Calculated properties

compound, system, theory, remark, energy to split into adsorbed clusters of 3 and 2 atoms [eV]
a 5-atom Cu cluster on bare α-MoO3(010), "lowest form found, unreacted with the surface", r²SCAN+rVV10, this method missed its lab check; an atom lies within the surface; includes a change of depth between the clusters, -0.31